According to DFT (PBEsol), monoclinic BaThN4 (space group C2) has a modulus of rigidity (G) of 39 GPa and an elastic modulus (E) of 105 GPa. At the r2SCAN+rVV10 level, Zn3In20SnO32 (space group P-43m) shows a modulus of rigidity (G) of 42 GPa and an elastic modulus (E) of 116 GPa. According to r2SCAN+U, Mn4B6O13 (space group I-43m) has a modulus of rigidity (G) of 75 GPa and an elastic modulus (E) of 198 GPa. According to r2SCAN+U, orthorhombic CuMgPt2O6 (space group Cmmm) has a modulus of rigidity (G) of 61 GPa and an elastic modulus (E) of 167 GPa. At the r2SCAN+rVV10 level, MgBeTeS (space group R3m) shows a modulus of rigidity (G) of 26 GPa and an elastic modulus (E) of 69 GPa. According to DFT (r2SCAN), TaWCN (space group Pmm2) has a modulus of rigidity (G) of 277 GPa and an elastic modulus (E) of 669 GPa. According to DFT (r2SCAN), orthorhombic Hf2TiPt3Zn3 (space group Cmcm) has a modulus of rigidity (G) of 57 GPa and an elastic modulus (E) of 155 GPa. At the DFT (r2SCAN) level, hexagonal NaReN2 (space group P63/mmc) shows a modulus of rigidity (G) of 128 GPa and an elastic modulus (E) of 315 GPa. According to r2SCAN+U, ScVO3 (space group Pnma) has a modulus of rigidity (G) of 82 GPa and an elastic modulus (E) of 217 GPa. At the r2SCAN+rVV10 level, RbKTe2 (space group P-62m) shows a modulus of rigidity (G) of 6 GPa and an elastic modulus (E) of 16 GPa. According to DFT (PBEsol), rhombohedral Pt3Ga2 (space group R-3) has a modulus of rigidity (G) of 65 GPa and an elastic modulus (E) of 174 GPa. According to DFT (r2SCAN), tetragonal Zr2Al5Si (space group P-4m2) has a modulus of rigidity (G) of 100 GPa and an elastic modulus (E) of 233 GPa.